SnGe2SiO8 in Imm2, #44, at a pressure of 4 GPa
functional: r²SCAN
longest Si–neighbour distance in the first coordination sphere: 1.838 Å
ΔV/V: -1.558 %

W3GeSi5 in Fmm2, #42, at a pressure of 12 GPa
functional: r²SCAN
longest Si–neighbour distance in the first coordination sphere: 2.618 Å
ΔV/V: -4.687 %